Task: estimate the r²SCAN+SOC result for BaMgAl2 [C2/m].
Answer: density of states within about 0.4 eV of the Fermi level 0.612 states/eV per atom

Task: estimate the r²SCAN+D3(BJ) result for In incorporated on the Ge sublattice (In<sub>Ge</sub>) (4-fold site) in orthorhombic Au<sub>4</sub>MgSr<sub>2</sub>Ge<sub>3</sub> [C222] (1 of 9 replaced).
Answer: density of states within about 0.4 eV of the Fermi level 0.412 states/eV per atom

Task: estimate the DFT (PBEsol) result for a neutral Pd-on-La antisite (15-fold site) in La3Pd [Cmcm] (24-atom cell).
Answer: density of states within about 0.4 eV of the Fermi level 1.275 states/eV per atom

Q: What does optB88-vdW give for trigonal AlTa<sub>2</sub>Zr<sub>2</sub>C<sub>3</sub> [P3m1]?
A: The density of states within about 0.4 eV of the Fermi level is 0.348 states/eV per atom.

Q: What does N12 give for Mg2MnRh3 [P4/mmm]?
A: The density of states within about 0.4 eV of the Fermi level is 0.794 states/eV per atom and the largest spin moment on one atom is 3.237 μB.

Task: estimate the DFT (PBEsol) result for a neutral Ni-on-Sn antisite (Ni<sub>Sn</sub>) (9-fold site) in monoclinic Sn<sub>2</sub>NiCa<sub>2</sub> [C2/m] (30 atoms/cell).
Answer: density of states within about 0.4 eV of the Fermi level 0.577 states/eV per atom

Q: What does HLE17 give for Zn incorporated on the Ga sublattice (Zn<sub>Ga</sub>) (6-fold site) in rhombohedral AlGa<sub>8</sub>Ni<sub>6</sub> [R-3] (1 of 16 replaced)?
A: The density of states within about 0.4 eV of the Fermi level is 0.282 states/eV per atom.

Q: What does r²SCAN+D3(BJ) give for monoclinic Sn<sub>2</sub>NbZrTe<sub>7</sub>Se [Pm]?
A: The density of states within about 0.4 eV of the Fermi level is 0.373 states/eV per atom and the energy of mixing from ZrNbSn2Te8 and ZrNbSn2Se8 in the Pm structure is -11.44 meV/atom.

Q: What does r²SCAN-L give for a neutral In vacancy (9-fold site) in Au5In3 [Cmcm] (32-atom cell)?
A: The density of states within about 0.4 eV of the Fermi level is 0.339 states/eV per atom.

Q: What does hybrid DFT (HSE06) give for LaY3In2 [Pmc21]?
A: The density of states within about 0.4 eV of the Fermi level is 0.814 states/eV per atom.

Q: What does optB88-vdW give for Sn incorporated on the Mg sublattice (Sn<sub>Mg</sub>) in monoclinic CuMgCa [P2<sub>1</sub>/c] (1 of 8 replaced)?
A: The density of states within about 0.4 eV of the Fermi level is 0.543 states/eV per atom.

Q: What does vdW-DF-cx give for monoclinic BiRuMnP<sub>3</sub> [Pm]?
A: The density of states within about 0.4 eV of the Fermi level is 0.517 states/eV per atom.

Q: What does DFT (PBEsol) give for Sr4In3AuN4 [I4mm]?
A: The density of states within about 0.4 eV of the Fermi level is 0.377 states/eV per atom and the energy of mixing from SrInN and SrAuN in the P4/nmm structure is -29.28 meV/atom.

Q: What does optB86b-vdW give for monoclinic TaZr<sub>2</sub>HfSe<sub>8</sub> [C2/m]?
A: The density of states within about 0.4 eV of the Fermi level is 0.318 states/eV per atom.

Q: What does r²SCAN+rVV10 give for W substituting for Nb in HfNbMn2 [P4/mmm] (1 in 8)?
A: The density of states within about 0.4 eV of the Fermi level is 0.667 states/eV per atom, the spin polarisation near the Fermi level is -45.73 %, the net spin moment of the cell is 3.631 μB and the largest spin moment on one atom is 0.521 μB.

Q: What does vdW-DF give for tetragonal Al<sub>4</sub>Mo<sub>2</sub>Sc [I4/mmm]?
A: The density of states within about 0.4 eV of the Fermi level is 0.497 states/eV per atom.

Task: estimate the DFT (r2SCAN) result for a neutral Cu vacancy in Y3Cu2Ga7 [C2/m] (36-atom cell).
Answer: density of states within about 0.4 eV of the Fermi level 0.336 states/eV per atom

Q: What does AM05 give for a neutral K vacancy (site 1 of 2) in K3Ta2PbO9 [P-3m1] (30-atom cell)?
A: The density of states within about 0.4 eV of the Fermi level is 0.543 states/eV per atom.

Task: estimate the DFT (r2SCAN) result for a neutral Ge interstitial (Ge<sub>i</sub>) in rhombohedral Ni<sub>2</sub>FeGeO<sub>6</sub> [R3] (40 atoms/cell) (remark: doubtful).
Answer: density of states within about 0.4 eV of the Fermi level 0.066 states/eV per atom, spin polarisation near the Fermi level -42.85 %, net spin moment of the cell 36 μB and largest spin moment on one atom 3.980 μB

Q: What does hybrid DFT (HSE06) give for orthorhombic Ta<sub>25</sub>Ca<sub>2</sub>C<sub>27</sub> [Immm] (near configuration)?
A: The density of states within about 0.4 eV of the Fermi level is 0.250 states/eV per atom.

Task: estimate the DFT (r2SCAN) result for monoclinic W<sub>8</sub>LaC<sub>9</sub> [Cc] (middle dopant–dopant configuration).
Answer: density of states within about 0.4 eV of the Fermi level 0.359 states/eV per atom and interaction energy of the pair (negative for attraction) -0.938 eV

Task: estimate the hybrid DFT (HSE06) result for a neutral Zr vacancy (site 1 of 2) in Zr6GaAl [P-6m2] (24-atom cell).
Answer: density of states within about 0.4 eV of the Fermi level 0.672 states/eV per atom

Task: estimate the optPBE-vdW result for Y incorporated on the La sublattice (Y<sub>La</sub>) in monoclinic Ru<sub>2</sub>La<sub>2</sub>CGe<sub>2</sub> [C2/m] (1 of 8 replaced).
Answer: density of states within about 0.4 eV of the Fermi level 0.522 states/eV per atom

Task: estimate the MS0 result for a neutral vacancy on the Zr sublattice (V<sub>Zr</sub>) (site 1 of 3) in orthorhombic AlRu<sub>6</sub>Zr<sub>5</sub> [Immm] (24 atoms/cell).
Answer: density of states within about 0.4 eV of the Fermi level 0.489 states/eV per atom

Q: What does DFT (PBEsol) give for Zn substituting for Si (site 5 of 5) in CoPtNi2Si5 [P3m1] (1 in 20)?
A: The density of states within about 0.4 eV of the Fermi level is 0.393 states/eV per atom.

Q: What does r²SCAN+SOC give for Zr incorporated on the Nb sublattice (Zr<sub>Nb</sub>) (site 1 of 5) in tetragonal RhMoNb<sub>14</sub> [P4/mmm] (1 of 28 replaced)?
A: The density of states within about 0.4 eV of the Fermi level is 1.047 states/eV per atom.

Task: estimate the HISS result for a neutral P interstitial in Y8As3PS3 [R-3m] (30-atom cell).
Answer: density of states within about 0.4 eV of the Fermi level 0.277 states/eV per atom

Task: estimate the hybrid DFT (HSE06) result for a neutral vacancy on the Zr sublattice (V<sub>Zr</sub>) (next to 4 Au, 4 In and 4 Zr) in tetragonal InAu<sub>2</sub>Zr<sub>3</sub> [P4/mmm] (24 atoms/cell).
Answer: density of states within about 0.4 eV of the Fermi level 0.773 states/eV per atom

Task: estimate the r²SCAN+SOC result for Ti4Ir3 [R-3].
Answer: density of states within about 0.4 eV of the Fermi level 0.960 states/eV per atom

Task: estimate the hybrid DFT (HSE06) result for a neutral C interstitial (C<sub>i</sub>) in monoclinic Y<sub>6</sub>CSe<sub>5</sub> [C2/m] (36 atoms/cell).
Answer: density of states within about 0.4 eV of the Fermi level 0.321 states/eV per atom

Task: estimate the DFT (r2SCAN) result for monoclinic Pt<sub>2</sub>Pd<sub>3</sub>Mn [C2] (remark: not the ground state).
Answer: density of states within about 0.4 eV of the Fermi level 0.944 states/eV per atom, spin polarisation near the Fermi level 4.37 %, shear modulus (Hill average) 63.10 GPa, Young's modulus (Hill average) 170.9 GPa, largest spin moment on one atom 4.296 μB and energy of mixing from MnPt5 and MnPd5 in the C2/m structure -31.15 meV/atom

Q: What does HISS give for Ta incorporated on the Zr sublattice (Ta<sub>Zr</sub>) in orthorhombic ZrGe [Pnma] (1 of 16 replaced) (remark: doubtful: the average over energy may be far from the value at the Fermi level itself, and can even change the other way)?
A: The density of states within about 0.4 eV of the Fermi level is 0.227 states/eV per atom.